W2Nb2CN (I-4m2, no. 119) was studied in WC, where its density of states within about 0.2 eV of the Fermi level equals 0.401 states/eV per atom.